[r2SCAN+rVV10//rev-vdW-DF2] the reaction MoCp(CO)2(NO)* + O* → Mo(cyclo[CCHCHCHCH])(CO)2(NO)* + OH* on Mo(110) precovered with 11.4 O per nm², 1.75 nm² cell (remark: the same calculation in rev-vdW-DF2 missed its lab check on clean surfaces' barriers; the layer rearranges into a higher form than its reference, and a lower one may exist; the layer rearranges into a lower form than its reference; the layer has a lower arrangement that the search missed): activation energy relative to the separately adsorbed reactants = 2.34 eV
[rev-vdW-DF2] reaction H2O* + O* → 2 OH* on Ir(111) precovered with 9.7 O per nm², 1.03 nm² of surface per periodic cell (remark: this method missed its lab check on clean surfaces' barriers; the layer rearranges into a higher form than its reference, and a lower one may exist; the search may have missed a lower arrangement of the layer): activation energy relative to the separately adsorbed reactants = 0.16 eV, reverse activation energy relative to the separately adsorbed products = 0.04 eV, coverage-induced shift of the transition-state energy from its clean-surface value, both relative to the gas phase = 1.26 eV